Computed values

Rb2LaBiTe4 (P2/m) by HISS → calculated lowest direct band-gap energy E_dir 2.394 eV
In3Al3P5As (Cm, #8), on the lattice of In3Al3P5Sb by PBEsol+D3 → calculated lowest direct band-gap energy E_dir 1.336 eV
Ca4TeSeF4 (Cmmm, #65), +3% biaxial strain in the (001) plane, other dimensions held by HSE06 → calculated lowest direct band-gap energy E_dir 3.079 eV, elastic strain energy 13.29 meV per atom, average in-plane stress (σxx + σyy)/2 (tensile > 0) 3.541 GPa
H5NCl2 (Imm2), at 2 GPa by HSE06+D3 → calculated lowest direct band-gap energy E_dir 7.175 eV